Calculated properties

rev-vdW-DF2 predicts that solid B3N3Cl6 (SMILES ClB1N(Cl)B(Cl)N(Cl)B(Cl)N1Cl) (molecular crystal, space group R3, 1 formula unit per primitive cell) has a mean B-Cl bond length of 1.748 Å, a mean B-N bond length of 1.443 Å, a shortest intermolecular Cl-B contact of 3.47 Å, a shortest intermolecular Cl-Cl contact of 3.47 Å and a shortest intermolecular Cl-N contact of 3.50 Å.